DFT results

When hexagonal Mg(0001) deposited on cubic TiC(100), lattice match 2 is calculated with r2SCAN+rVV10, the interface separation energy is 1.65 J/m2, the shortest interatomic distance across the interface is 2.18 Å and the ΔΦ (Mg relative to TiC) is -0.777 eV. We ran r2SCAN+rVV10 with HSE06 band edges on P21 AsS2(100) on R-3c Al2O3(0001) and found that its valence band lineup (AsS2 measured from Al2O3) is 1.70 eV and its conduction band lineup (AsS2 measured from Al2O3) is -4.45 eV. We ran r2SCAN+rVV10 on tetragonal Fe2B(001) deposited on CsCl-type TbZn(100) and found that its interface separation energy is 4.35 J/m2, its shortest interatomic distance across the interface is 2.75 Å and its ΔΦ (Fe2B relative to TbZn) is 2.29 eV. When orthorhombic As2O5(100)/anti-Ruddlesden-Popper Ca4P2O(110) is calculated with r2SCAN+rVV10 with HSE06 band edges, the valence band lineup (As2O5 measured from Ca4P2O) is -3.66 eV and the conduction band lineup (As2O5 measured from Ca4P2O) is -1.91 eV. When a vertical HfNCl/Bi2Te3 heterostructure of monolayers is calculated with r2SCAN+rVV10, the E_b is 12.4 meV/Å², the vertical distance between the layers is 3.59 Å and the interface dipole is -0.0864 eV. When LaMg6Ga2 [No. 123] is calculated with DFT-r2SCAN, the energy released on reaction with solid magnesium is 0.00 eV per Mg atom and the first-step mass gain due to Mg uptake is 0.0 %. We ran r2SCAN+rVV10 on Fm-3m Au(100) on Imma SiB3(100), fit 4 and found that its shortest interatomic distance across the interface is 2.17 Å and its interface dipole is 0.116 eV. When tetragonal Hf2Ge(112) deposited on antifluorite Be2C(111) is calculated with r2SCAN+rVV10, the shortest interatomic distance across the interface is 2.34 Å and the interface dipole is 0.534 eV. When Hf3Si2 on Ge(110) is calculated with DFT-r2SCAN, the specific interfacial energy is 0.991 J/m2. When Fm-3m PtSn2(110) on Pnma SrHfO3(001) is calculated with r2SCAN+rVV10 (remark: this method failed a lab check: work of separation), the interface separation energy is 0.790 J/m2. We ran r2SCAN+rVV10 on hexagonal NdGa2(10-11) deposited on monoclinic ScAl3N4(010) [wurtzite (11-20)] (remark: this method failed a lab check: work of separation) and found that its interface separation energy is 1.35 J/m2. When an AgNbO3/BiSc0.5Ga0.5O3 heterostructure on a (001) BiSc0.5Ga0.5O3 substrate is calculated with a dielectric-dependent hybrid with spin–orbit coupling, the valence band lineup (AgNbO3 measured from BiSc0.5Ga0.5O3) is -0.0135 eV, the theoretical E_g(AgNbO3) is 2.27 eV and the theoretical E_g(BiSc0.5Ga0.5O3) is 3.28 eV.